Computed values

| formula | system | method | remark | mean adsorption energy per H atom (H taken from gaseous ½ H2, negative if exothermic) [eV] |
|---|---|---|---|---|
| a layer of atomic H on the Pt(111) surface | 10.6 H atoms/nm² | r2SCAN+rVV10 on rescaled rev-vdW-DF2 geometries | the same calculation in rev-vdW-DF2 missed its lab check on pure metals | -0.54 |